Calculated properties

We ran r2SCAN on the substitutional-interstitial Ru-N pair (Ru on the Cu site) in Cu (Fm-3m, No. 225) (supercell, N$_{sites}$ = 108) (remark: not checked against measurements) and found that its binding energy (of the most stable configuration found, positive if they attract) is 0.615 eV.
When shear displacement of 1/2[1-10] across the (111) slip plane in ZnTe (F-43m, No. 216) (on the shuffle plane) is calculated with HSE06 on r²SCAN geometries (remark: not checked against measurements), the unstable stacking fault energy (also relaxed sideways) is 671 mJ/m².
We ran r²SCAN+rVV10 with HSE06 band edges on a La$_{\mathrm{Bi}}$ center in BiSbTe$_{3}$ (P2/m, No. 10) (ordered alloy) (remark: this method missed its lab check) and found that its only stable charge is 0.00 e.
We ran r2SCAN on B-substituted wurtzite Al$_{0.67}$Sc$_{0.33}$N (8.33% cation-site substitution) ((0001) thin film, -1% epitaxial strain, one Al$_{28}$Sc$_{16}$B$_{4}$N$_{48}$ SQS supercell, lowest unconstrained path found for ferroelectric switching of 48 f.u.) (remark: not checked against measurements) and found that its switching barrier is 48.9 meV per formula unit.